First-principles data

[DFT-HSE06] Tl2Nb2O7 (#74): volume = 13.6 Å³ per atom
[r2SCAN+rVV10] MoIBr3 (#2): energy of formation = -0.59 eV per atom
[DFT-r2SCAN] Na6O(O2)2 (#160): energy of formation = -1.18 eV per atom
[r2SCAN+rVV10] CoSeCl (#12): energy of formation = -0.65 eV per atom
[the Bethe-Salpeter equation (on r2SCAN's bands, from G0W0's gap)] Ba2SrCl6 (#71), gap: G0W0: calculated photon energy of the first bright exciton (counted from G0W0's gap) = 7.52 eV
[DFT-HSE06] Sc(CN2)F (#47): calculated least direct gap = 4.06 eV
[r2SCAN+rVV10] NaSn3SbTe5 (#160): density = 5.95 g/cm³, energy above competing phases = 2 meV/atom, cohesive energy = 3.07 eV/atom
[DFT-PBE] wurtz-stannite Li2CdSnS4: density = 3.32 g/cm³, energy above competing phases = -21 meV/atom, cohesive energy = 3.30 eV/atom
[DFT-PBE] Ti4Nb3Ga (#123): shear modulus = 33 GPa, Young's modulus = 92 GPa
[r2SCAN+rVV10] Dy3SnC (#221): density of Dy d states at the Fermi level = 0.60 per eV per Dy atom
[DFT-PBE] Li6CoAl3 (P4mm): volume = 16.2 Å³ per atom
[DFT-PBE] NaCd4Bi3 (R-3m): energy of formation = -0.07 eV per atom
[DFT-PBE] ZrTa6Nb2S (#129), nonmagnetic calculation: energy of formation = -0.28 eV per atom
[DFT-r2SCAN] Tl5BiO4 (#2): net moment = 0.00 μB per atom
[DFT-r2SCAN] NaLi2NbO4 (Pc), no spin: shear modulus = 24 GPa, Young's modulus = 63 GPa
[DFT-PBE] LaMnGe (#129): net moment = 0.00 μB per atom
[DFT-PBE] LiCuMoO4 (#82): energy of formation = -1.70 eV per atom
[DFT-r2SCAN] Sr3Lu2O6 (#167): volume = 15.4 Å³ per atom
[DFT-PBE] UPt2Si2 (#129): largest atomic moment = 2.19 μB, magnetisation = 0.00 T, size of the spin polarisation at Fermi level = 0.0 %, lead of parallel spins over the best other order = -54 meV per magnetic atom [measured: ordered moment = 1.67 μB (for U)]
[r2SCAN+U] Ca2CrVO6 (Ima2): net moment = 0.00 μB per atom
[DFT-r2SCAN] VWC2 (P3m1) (remark: the magnetic order is undecided): net moment = 0.05 μB per atom
[DFT-r2SCAN] Ca2BN2Cl (#12): net moment = 0.00 μB per atom
[r2SCAN+U] Sr2FeO3Br (#129): net moment = 0.00 μB per atom
[r2SCAN+rVV10] BaSiO3 (#62): bulk modulus = 59 GPa
[DFT-r2SCAN] Ruddlesden-Popper Ba2PbO4 (I4/mmm): density = 7.29 g/cm³, energy above competing phases = -29 meV/atom, cohesive energy = 4.82 eV/atom [measured: density = 7.34 g/cm³ (tetragonal)]
[PET-OMAD, anharmonic (SCPH), on a structure that the potential relaxed and DFT didn't] dolomite (CaMg(CO3)2), temperature: 300: anharmonicity σ, without zero-point motion, at 300 K by SCPH in a learned potential = 0.21
[DFT-HSE06] EuCuTeF (#129): calculated least direct gap = 2.18 eV
[DFT-PBE] CrAsTe (#31): volume = 22.2 Å³ per atom
[r2SCAN+U+rVV10] CrTiF5 (#15): density = 3.46 g/cm³, energy above competing phases = 24 meV/atom
[DFT-r2SCAN] Na3Cd2IrO6 (#12): energy of formation = -1.38 eV per atom
[DFT-r2SCAN] LiFe4HfN5 (Cm): net moment = 0.00 μB per atom
[r2SCANh] monoclinic Cu2GeS3 (#9): energy of formation = -0.45 eV per atom [measured: formation enthalpy = -226 kJ/mol (298 K, EMF)]